Computed values

* Y₈CoAg₂ in C2/m: r2SCAN mean distance from Ag to its 9 nearest neighbours 3.182 Å
* Ca₂Ag₇AuP₄ in Pm: r2SCAN mean distance from Ag to its 9 nearest neighbours 2.830 Å, mean distance from Au to its 9 nearest neighbours 2.860 Å